Calculated properties

| formula | space group | method | compression modulus [GPa] |
|---|---|---|---|
| monoclinic Zr₄Fe₂Pd₂Bi₃Sb | C2 | PET-OMat-S (machine-learned potential) | 118 |
| trigonal ZrPt₃S₈ | P3̄m1 | rVV10 | 49 |
| cubic NiAlP | F4̄3m | LDA | 159 |
| LaEu3Po4 | Pm-3m | r²SCAN | 37 |